According to PBE+D3(BJ), SrH4O3 (Pmc21) (-1.6% equibiaxial strain in (100)) has a longest H–neighbour distance in the first coordination sphere of 1.018 Å and a strain perpendicular to the (100) plane of 1.014 %.